- monoclinic HfO₂, Taᵢ center, μ_tot(q = +4) = 1 μB, μ_tot(q = +3) = 0 μB: HSE06 hybrid DFT (remark: the spin is unsure; an unsure charge correction; the host also self-traps holes; such barriers missed their lab check, and real ones can be far lower) classical capture barrier from the configuration-coordinate curves (hole capture at charge +3) 1.64 eV, Marcus capture barrier (hole capture at charge +3) 1.69 eV